- InAl2BiSb2 in P-4m2: r²SCAN+rVV10 total magnetic moment per atom 0.00 μB per atom